Relaxed structures from a DFT study of the gas-phase ligand exchange HfH3I + AlH3 → HfH4 + AlH2I

They can include metastable forms and fragments. Learned potentials proposed many of the starting structures.

The reactants' complex (1 Al, 6 H, 1 Hf and 1 I atoms, singlet), relaxed in ωB97X-D3(BJ):
9
pbc="F F F"
Hf 0.608 0.351 -0.773
H -0.565 1.49 -1.628
H 0.741 -1.168 -1.812
H -1.281 -0.599 -0.459
I 3.003 1.52 -0.557
Al -0.949 -0.546 1.154
H -0.377 1.014 0.923
H -1.799 -1.047 2.367
H 0.619 -1.014 0.784
